amorphous multicomponent oxide with In, Ga and Zn cations in a mole ratio of 5:1:6, O atom (neighbours Ga at 1.86 Å (which has 4 O), Zn at 1.99 Å (4 O), Zn at 2.05 Å (4 O), Zn at 2.14 Å (4 O)), defect-free, quenched sample 3, 1 eV broadening, energy scale calibrated to ZnO's measured peak / r2SCAN with a full core hole (remark: such values missed their lab check; a learned potential made the glass) / oxygen K-edge XAS onset (0.25 Mb cross-section threshold) 532.59 eV / center of mass of the O K-edge XAS spectrum between 528 and 548 eV 538.37 eV / X-ray energy at which the O K-edge absorption has its only peak 535.2 eV
isolated Sb atom on a suspended pristine 1T-ZrS2 monolayer / RPBE on r2SCAN+rVV10 geometries (remark: not checked against measurements) / trans-sheet penetration energy barrier measured from the as-landed position 2.54 eV
interstitial H near the interfaces of the HfO2/SiO2/Si(110) structure, 2.7 Å into the amorphous SiO2 from interface 4, the lower (110) face of Si against SiO2, bonded to 1 O at charge +1, bonded to 1 H at charge -1 / TASK (remark: one site in one model; shallow levels aren't counted; the defect moves or rebonds away from this site; its depth differs with its charge) / stable charge state at the Si VBM 1 e / thermodynamically stable charge state for EF at the Si CBM -1 e
beta-Ga2O3, Ni(Ga), charge -1, spin 1, on the Ga site with 6 O at a mean 2.00 Å, about Cs symmetry / DD-PBE0 on HSE06 geometries / sum of Ga atomic spin populations 0.01 electrons / sum of Ni atomic spin populations 1.75 electrons / sum of O atomic spin populations 0.24 electrons